compound  space group  case  functional  remark  hydrolysis energy (forming HCl) [eV per H₂O]
Rb2LiGdCl6  Fm-3m  anion: Cl, start: crystal  r²SCAN  the crystal is unstable  0.03
Cs2KBiCl6  P42/m  -  r2SCAN+rVV10  the crystal is unstable  1.09
orthorhombic Rb2GdCl5 (rubidium gadolinium chloride)  Cmcm  -  r2SCAN+rVV10  the crystal is unstable  0.10